DFT results

An F atom (in HF, which has no bond to the surface; bonded to H) of reacted atomic F (turned into HF (with H from the slab, with no bond to the surface)) on Ru(0001) fully covered with fcc-site H (surface coverage 0.99 nm⁻²) was studied in r²SCAN ΔSCF on r²SCAN+rVV10 geometries (remark: its lab check passed, but had no case like this; other products may be lower; a charge-transfer final state, so the main line may lie higher), where its core-level F 1s binding energy (from the Fermi level, calibrated to one measured line) equals 684.92 eV.